| Crystal | Method | Remark | Reaction energy (each species adsorbed separately) [eV] |
|---|---|---|---|
| CHOH(ads) → HCO(ads) + H(ads) on the Ru(10-15) surface | r2SCAN+rVV10//rev-vdW-DF2 | not checked against measurements | -1.01 |
| step in which adsorbed NH3 and adsorbed O react to give adsorbed NH2 and adsorbed OH on Mo(111) | optB88-vdW//rev-vdW-DF2 | not checked against measurements | -0.10 |